DFT results

HSE06-D3//r²SCAN+rVV10 predicts that NH$_{2}$ on hydroxylated α-quartz SiO$_{2}$(0001) with 9.7 geminal (Q2) silanols per nm² (molecular adsorption, coverage 0.70 nm⁻²) (remark: the same calculation in r2SCAN+rVV10 missed its lab check) has an adsorbate binding energy E$_{b}$ (more negative = stronger binding) of -0.41 eV.
DFT-LDA gives polar orthorhombic (Pca21) Hf0.5Zr0.5O2 with Se on 3.12% of the anion sites (cell and ions relaxed to zero stress, single Hf$_{16}$Zr$_{16}$O$_{62}$Se$_{2}$ SQS cell, single-domain state, 1 along the long axis, 3 along P measured from the fluorite phase) (remark: not checked against measurements) an elastic constant C$_{11}$ of 382 GPa, an elastic constant C$_{22}$ of 347 GPa, an elastic constant C$_{33}$ of 338 GPa, an elastic constant C$_{23}$ of 131 GPa, an elastic constant C$_{13}$ of 126 GPa and an elastic constant C$_{12}$ of 187 GPa.
r²SCAN with half a core hole predicts that an O atom (neighbours Ga at 1.83 Å (which has 4 O), In at 2.11 Å (6 O), In at 2.18 Å (6 O), In at 2.27 Å (6 O)) in amorphous InGaZnO$_{4}$ (melt-quench model no. 5, without defects, 1 eV smearing, energy calibration from the experimental ZnO peak position) (remark: not checked against measurements; a learned potential made the glass) has an oxygen K-edge photoabsorption cross section at peak 1 of 2 of 0.86 Mb and a peak absorption cross section at the oxygen K edge (2nd peak out of 2) of 1.19 Mb.
r²SCAN+rVV10 gives the band of the O-H stretch of hydrogen-bonded OH bonded to two Al (one mode per cell) at the reacting site after the step O-HfCl3* + H2O → O-HfCl2(OH)* + HCl (earlier: HfCl4 binds at O-H and loses Cl as HCl) on hydroxylated α-Al$_{2}$O$_{3}$(0001) with a bridging OH density of 15.3 nm⁻² (lateral cell size 1.4 nm²) (remark: the product may have lower forms) a mean bond length ⟨r⟩ of the stretching bonds of 0.967 angstrom, a k$_{∥}$ (Cartesian, interatomic, along the bond) of 46.8 eV/Å² and a d$_{HB}$(H···O) of 1.99 angstrom.
r²SCAN+rVV10//rev-vdW-DF2 gives the elementary step CHC* → C2* + H* at the Al/Co-terminated (110) surface of CoAl (remark: not checked against measurements; the program warned about an electronic state; the slab's lower magnetic state isn't used) a reaction energy with each species adsorbed separately of 0.32 eV.
LAK predicts that an O vacancy in a stack of monoclinic HfO$_{2}$(010) sandwiched between W(110) electrodes, with an excess of 5.6 O per nm² (mixed Hf/W site (2 Hf, 2 W), 1.8 Å from the electrode's outermost plane at interface 1, 9.4×10¹³ cm⁻²) (remark: one site in one model; includes a wider rearrangement of the stack; not checked against measurements) has a defect formation energy at the electrode Fermi level, referenced to O$_{2}$ molecules of 4.61 eV, a ΔE$_{scav}$ for O from this site to an interstitial position in the bulk-like part of the electrode (< 0 favourable) of 5.26 eV and a ΔE$_{seg}$ of O from this site to the nearer interface (negative = favourable) of 0.70 eV.
optB88-vdW//rev-vdW-DF2 gives adsorbed cyclo-CCHCHCHCH on the (211) surface of iridium (remark: the same calculation in rev-vdW-DF2 missed its lab check) an E$_{f}$ (vs. CH$_{4}$(g), H$_{2}$(g)) of 4.25 eV.
B2GP-PLYP-D3(BJ)//ωB97X-D3(BJ) gives the gas-phase dissociative ionization e⁻ + Ge(OEt) → Ge⁺ + OEt + 2 e⁻ (remark: not checked against measurements; a structure keeps a stray imaginary mode) a thermochemical onset at 0 K of 11.47 eV.
HSE06 on r²SCAN geometries (VASP) predicts that substitutional C on the Ge site at the I3 (T2) (0001) stacking fault in germanium (space group P6$_{3}$/mmc, #194) (in the q = 0 charge state) (remark: not checked against measurements) has an E$_{seg}$ at the site nearest the fault plane, negative for binding of 0.004 eV and a segregation energy at the lowest-energy site near the fault (negative = bound) of -0.036 eV.
transition-state theory on optB88-vdW//r²SCAN+rVV10 gives the reaction Si-H* + MoO2Cl2 → Si-(MoO2Cl2·H)* on (OH + H)/Si(100)-(2×1) (1 OH and 1 H per dimer, all OH on the same side of the row) (cell footprint 1.18 nm², gas pressure set to 10 Pa) (remark: r2SCAN+rVV10 missed its lab check on sticking probabilities; with estimated vibrations) a log10[k(250 °C)/s⁻¹] for the adsorbed precursor state reacting of 4.2.
r²SCAN+rVV10 predicts that an unsupported (111) nanosheet comprising 5 cationic layers of orthorhombic Pca21-HfO$_{2}$ (c as the polar axis, unpassivated) (remark: not checked against measurements) has a ⟨d$_{M}$–O⟩ for μ_2-O at the positive polar surface of 2.04 angstrom, an average Bader charge of 2-fold coordinated O on the positive polar surface of -1.31 e, a ⟨d$_{M}$–O⟩ for μ_3-O at the positive polar surface of 2.14 angstrom, an average Bader charge of 3-fold coordinated O on the positive polar surface of -1.34 e, a ⟨d$_{M}$–O⟩ for μ_4-O at the positive polar surface of 2.17 angstrom and an average Bader charge of 4-fold coordinated O on the positive polar surface of -1.34 e.
r²SCAN-D4//ωB97X-D3(BJ) (ωB97X-V for some structures) gives the gas-phase reaction Ru(cymene) + Si(OH)(NH2)3 → RuH(OSi(NH2)3)(cymene) (second reactant: a molecular model of a silanol on nitride; surface modeled: silicon nitride; cymene: p-cymene) (remark: not checked against measurements) a molar reaction enthalpy Δ$_{r}$H at T = 298 K of -198.8 kJ mol⁻¹.
r²SCAN gives O-vacancy defect in a-In-Ga-Zn-O of metal composition In:Ga:Zn = 1:2:1 (atomic) (mean over O[2Ga+1Zn] environments) (remark: a learned potential made the glass; not checked against measurements) an energy referenced to the average over O sites, charge +2 of 0.21 eV.
PBEsol on r²SCAN geometries gives Cu diffusion by exchange with a vacancy in zirconium(IV) carbide (space group Fm$\bar{3}$m, #225) (on the Zr sublattice, in a pair with one Zr vacancy) (remark: the same calculation in r2SCAN missed its lab check; a lower path may be missing) an extrinsic diffusion activation energy (fixed vacancy concentration) of 0.68 eV.
HISS gives an O vacancy near the interface of amorphous Al2O3 on β-Ga2O3(-201) (1.0 Å into the amorphous Al2O3 from interface 2, at a site bonded to 3 Al) (remark: one site in one model; a metastable level in HSE06; the same calculation in HSE06 missed its lab check) a defect transition energy (+1/0) measured upward from the top of the β-Ga$_{2}$O$_{3}$ valence band of 4.77 eV.
r²SCAN gives indium-doped germanium (Fd-3m) with a substitutional dopant concentration of 8.1×10²⁰ cm⁻³ (1.85 at.%) (periodic dopants in the neutral charge state, undoped r2SCAN lattice vectors, spin-orbit effects omitted, bottom of the conduction band taken at L) (remark: the same calculation in HSE06 missed its lab check; the band edge that is followed isn't the host's outermost in this method) a calculated carrier-induced bandgap shift at matched hole density (undoped host, uniform neutralising background) of 0.009 eV.